Computed values

(110) Al5Ni4Rh surface (P4/mmm, no. 123), thickness t = 8.2 Å by vdW-DF3-opt2 -> WF 4.96 eV
CdGeMg (F-43m, no. 216) by SCAN (remark: doubtful: it includes the strain energy of another functional's geometry) -> enthalpy of mixing ΔH_mix from the Fm-3m end members Mg2Ge and Cd2Ge -19.65 meV atom⁻¹